Computed values

Ga3In2O3P3 (space group No. 25) by MACE-MPA-0 (machine-learned potential) -> volume 21.0 Å³ per atom
ScCd3AlO6 (space group R3m) by evGW0@PBEsol -> calculated smallest direct gap 1.934 eV
Al5P2Sb3 (space group I-4m2) by DFT-PBEsol (remark: doubtful) -> mean electronic relative permittivity 10.79, mean lattice thermal conductivity at 300 K 21.65 W/(m K), lattice thermal conductivity across the c axis at 300 K 25.46 W/(m K), mean lattice thermal conductivity at 300 K with a single isotope of each element 21.97 W/(m K), long-wavelength refractive index (mean over directions) 3.284
TlHgFCl2 (space group P21/m) by DFT-HSE06 -> calculated band gap 3.36 eV
LiSrP (space group P-6m2), +2.4% biaxial strain in the (11-20) plane, other dimensions held by DFT (LDA) (remark: without LO-TO splitting) -> highest zone-center phonon 433 cm⁻¹
NaRbBi2O4 (space group C2) by SevenNet-0 (machine-learned potential) -> lowest optical phonon at the zone centre (negative if imaginary) 54.88 cm⁻¹
CdPb4Te5 (space group No. 166) by DFT-PBEsol -> electron effective mass 0.13 electron masses
boron nitride (space group No. 187), at 4.5 gigapascals by rev-vdW-DF2 -> lowest optical phonon at the zone centre (negative if imaginary) 74.79 cm⁻¹